First-principles data

When a calcium substitutional on hafnium (CaHf) in 1T-HfTe₂ in P-3m1, #164 (1 out of 9) is calculated with HSE06+D3(BJ), the density of states within about 0.4 eV of the Fermi energy is 0.205 states/eV per atom.

We ran DFT-r2SCAN on a NiRhSi₄(11-20) slab in R-3m, #166 (5.8 Å thick film) and found that its avg. NN distance rNN is 2.319 angstrom, its vertical distance between the film's topmost and bottommost nuclei is 3.842 angstrom and its closest atom–atom distance is 2.283 angstrom.

When Mg4Au5Al in P4/mmm is calculated with DFT-r2SCAN, the a-axis length is 3.249 angstrom, the lattice constant c is 16.28 angstrom, the density ρ is 10.71 g cm⁻³, the avg. NN distance rNN is 2.797 angstrom and the closest atom–atom distance is 2.737 angstrom.

When a neutral vacant tantalum site (VTa) (3-fold site) in Ta₂Hf₂C₃ in R3m, #160 (vs. pure elements, 28 atoms/cell) is calculated with DFT-r2SCAN, the formation enthalpy is 4.37 eV.

We ran DFT-HSE06 on a ZrKF₅(001) slab in Immm, #71 (9.1 Å thick film) and found that its surface energy per unit area is 0.16 J m⁻².

When the (010) surface of Ta3W2Mo3 in Immm (6.7 Å film) is calculated with DFT (LDA), the density of states within about 0.2 eV of the Fermi energy is 0.967 states/eV per atom.

When a gallium substitutional on silicon (GaSi) in Al₃Fe₂Si in Fd-3m, #227 (1 out of 4) is calculated with DFT-PBEsol, the substitution energy E_sub is 1.06 eV.

When LuLaO₃ in P3m1, #156 is calculated with DFT-r2SCAN, the a-axis length is 3.766 angstrom, the lattice constant c is 5.944 angstrom, the density ρ is 8.229 g cm⁻³, the avg. NN distance rNN is 2.289 angstrom and the closest atom–atom distance is 2.164 angstrom.

We ran TPSS on Hg₂MgS₃ in Cmc2₁, #36 and found that its mean atomic volume is 25.6 A^3/atom.

When Mg2NbIr in F-43m is calculated with DFT-PBEsol, the formation energy from the elements is -0.25 eV/atom.

When a 2D slab of UO₂F₂ in R-3m, #166 (2-layer slab) is calculated with SOGGA, the E_vac − E_CBM is 6.28 eV.

We ran DFT-r2SCAN on the (010) surface of KNaPdS2 in Cmc21 (11.0 Å film) and found that its E_vac − E_CBM is 3.33 eV.